DFT results

PBEsol on HSE06 geometries run on 4H-SiC, complex formed by scandium at the silicon position and scandium at the silicon position, 4H polytype, charge -1, spin 1/2, on the quasi-cubic site of Si and the quasi-cubic site of Si, about C1 symmetry, nucleus: Sc with 4 C at 2.09 to 2.13 Å, part of the defect, 2.12 Å from the atom with the most spin finished: local spin population from Voronoi analysis = 0.048 electrons
r2SCAN on HSE06 geometries run on monoclinic HfO2, complex formed by sulfur at the oxygen position and barium at the hafnium position, charge -1, spin 1/2, on the O site with 3 Hf at a mean 2.08 Å, about C1 symmetry, nucleus: Hf with 7 O at 2.05 to 2.29 Å, 3.39 Å from the atom with the most spin (remark: this charge is never the stable one) finished: local spin population from Voronoi analysis = -0.004 electrons